Calculated properties

[r2SCAN+D3(BJ)] Zn2PBr (space group I-42d), Si substituting for P, 1 in 10: net μ_spin per cell = 1 μ_B, maximum atom-resolved spin moment = 0.163 μ_B
[HSE06+D3(BJ)] PbZnS₂ (space group P3m1), neutral missing lead atom (4-fold site), 32-atom simulation cell (remark: doubtful: the moment doesn't fit the electron count, so bands are partly filled on this k-mesh): calculated largest gap near EF = 0.937 eV, calculated occupied-unoccupied gap = 0.000 eV, net μ_spin per cell = 1.5 μ_B, maximum atom-resolved spin moment = 0.131 μ_B